Calculated properties

α-TeO2, Mo on the Te site (MoTe), 25% Mo / LDA / net μ_spin per cell: 1.999 Bohr magnetons / largest atomic spin magnetic moment: 1.440 Bohr magnetons